crystal & system & method & time of the highest potential energy [fs] & distance of the struck atom from its site (at the highest potential energy) [Å] & closest Sb-Sb approach in the cell [Å] & closest Sb-Te approach in the cell [Å] & closest Te-Te approach in the cell [Å] \\
\hline
antimony(III) telluride & Te knock-on, tetradymite structure, bonded to 6 Sb, 140-atom cell at 0 K, at r2SCAN+rVV10's lattice, kicked along [-0.35 1 -0.65 0.03], 36° from pointing at a bonded neighbour, on a line that passes 0.9 Å from the Te atom 4.2 Å ahead, one trajectory after a recoil of 10.9 eV & r2SCAN molecular dynamics & 257.8 & 1.64 & 3.62 & 2.32 & 2.46 \\